Calculated properties

Compound  Case  Method  Remark  Result
isolated neutral Li–Pt diatomic system  ΔE = E_pair − ΣE_atom, lowest electronic state identified  scalar-relativistic MP2  not checked against measurements; lacks spin-orbit coupling, which matters here  V(r = 0.7 Å) 122.9 eV; V(r = 0.8 Å) 73.38 eV; V(r = 0.9 Å) 44.01 eV; V(r = 1 Å) 26.26 eV; V(r = 1.1 Å) 15.51 eV; V(r = 1.2 Å) 8.970 eV
isolated neutral Cr–Hf diatomic system  ΔE = E_pair − ΣE_atom, lowest electronic state identified  scalar-relativistic LDA  not checked against measurements  V(r = 0.3 Å) 9558.3 eV; V(r = 0.35 Å) 6351.0 eV; V(r = 0.4 Å) 4305.5 eV; V(r = 0.45 Å) 2983.1 eV; V(r = 0.5 Å) 2121.3 eV; V(r = 0.6 Å) 1140.2 eV